Simulation summary

With transition-state theory on HSE06-D3(BJ)//r²SCAN+rVV10, we obtain for the reaction [C2H3O2]* + MoO2Cl2 → Cl* + [C2H3O2]MoO2Cl at a full inhibitor layer of acetic acid (bound by AcOH + OH* → C2H3O2* + H2O; 0.7 per nm²) on methylated amorphous SiO2 (a model of SiOCH), with 2.8 Si-CH3 and 1.4 OH per nm² (1.45 nm² cell, gas at 10 Pa) (remark: not checked against measurements; an unconfirmed saddle; one patch of a glass that a learned potential made; the slab may have a lower form; with estimated vibrations) a log10 of the net rate per site in s⁻¹, ignoring competing reactions (250 °C) of -7.9, a log10 of the net rate per site in s⁻¹, ignoring competing reactions (400 °C) of -6.1 and a log10 of the net rate per site in s⁻¹, ignoring competing reactions (550 °C) of -5.0. Calculations on an anatase cell of 8 TiO2 units in which gadolinium replaces 2 of the titanium atoms and 1 oxygen atom is missing (space group P1, fully optimized lattice, most stable atomic arrangement found, axes referred to ideal anatase with a ≤ b) with PBEsol (remark: not checked against measurements; the anatase cell is probably only metastable; the anatase cell is partly reconstructed) yield a lattice constant a of 3.505 Å, a lattice constant b of 3.714 Å, a lattice constant c of 10.719 Å, a volume per formula unit of 34.61 Å³ and a largest deviation of a cell angle from 90° of 5.8 degrees. With HSE06 (partly with r²SCAN force constants) + T-matrix and Boltzmann transport, we obtain for As incorporated on the In sublattice (As_{In}) in rhombohedral IGZO (ZnInGaO4) [R3m] (ordered cell, q = +2, no phonon-electron scattering, isotropic average) (remark: the same calculation in r2SCAN missed its lab check on dopants that give free carriers; the defect's scattering is probably a little low; the real, disordered material conducts heat much less well) a lattice thermal conductivity at 300 K (1e17 defects/cm³) of 25.4 W/(m K), a lattice thermal conductivity at 300 K (1e18 defects/cm³) of 25.3 W/(m K), a lattice thermal conductivity at 300 K (1e19 defects/cm³) of 24.9 W/(m K), a lattice thermal conductivity at 300 K (1e20 defects/cm³) of 21.7 W/(m K) and a lattice thermal conductivity at 300 K (1e21 defects/cm³) of 13.4 W/(m K). Calculations on CaTiO3 perovskite ((110) film clamped to the lattice of SrRuO3, space group Pna21, pseudocubic axes a ≤ b) with PBEsol (remark: not checked against measurements) yield a mean polar displacement of Ti along a of 0.000 Å, a mean polar displacement of Ti along b of 0.000 Å and a mean polar displacement of Ti along c of 0.122 Å.